First-principles data

At the vdW-DF2 level, GaLaMg (#157) shows a density of states within about 0.4 eV of the Fermi level of 0.532 states/eV per atom.
At the GGA-PBEsol level, a sheet of NbSTe (R3m) (3 layers) shows a density of states within about 0.2 eV of the Fermi level of 1.068 states/eV per atom.
When bulk Si (Fd-3m) is measured, the band gap is 1.17 eV (indirect). According to HSE06@PBE, the (001) surface of diamond cubic Si (Fd-3m) (14.9 Å film, hydrogen-capped) has a calculated band gap of 1.59 eV.
At the GGA-PBE level, a neutral In vacancy (site 2 of 2) in In2Ga5As7 (P1) (28-atom cell) shows a mean outward shift of the defect site's first shell of neighbours of -0.335 Å and a largest shift of a host atom of 0.401 Å.
According to LDA, GeSi3C3Sn (P3m1) has an elastic constant C33 of 330.1 GPa and an elastic constant C44 of 53.35 GPa.
According to GGA-PBEsol, Zn4MgS5 (#82) has a static dielectric constant of 8.5.
At the GGA-PBE level, the (11-20) surface of ScCuS2 (P3m1) (9.3 Å film) shows an ionization energy of 4.87 eV.
At the GGA-PBEsol level, the PbCdSeTe(11-20) surface (#156) (9.2 Å film) shows an ionization energy of 4.82 eV.
At the GGA-PBEsol level, a (010)-oriented surface of gold(III) oxide (Au2O3) (#43) (13.0 Å film) shows an ionization energy of 6.18 eV.
At the PBE+D3(BJ) level, Re2S3Se (Pm) shows a lattice constant a of 5.765 Å, a lattice constant b of 3.047 Å and a lattice constant c of 6.371 Å.
At the PBE0@PBE level, the (11-20) surface of CdHgS2 (R3m) (8.4 Å film) shows a calculated band gap of 2.62 eV.
At the AM05 level, a neutral Si vacancy in ZnSiO3 (C2/m) (30-atom cell) shows a calculated widest gap near the Fermi level of 2.586 eV and a calculated gap between filled and empty levels of 0.000 eV.